Calculated properties

## reaction TiCpCl3* → TiCl3* + (Cp)* on Si-terminated C54-TiSi2(111)
rev-vdW-DF2 results
remark: DFT didn't follow the whole path
Ti-C distance in the transition state (breaking bond): 2.90 Å
magnitude of the transition state's imaginary frequency (rigid slab): 75 cm-1
net Bader charge on the adsorbate in the transition state: -0.82 e
zero-point correction to the forward barrier: -0.07 eV